Computed values

[PBE] Ge2TeSSe2, 2D form (remark: doubtful): enthalpy of mixing from the two-dimensional end members GeSSe and GeTeSe of the same structure type = 13.11 meV atom⁻¹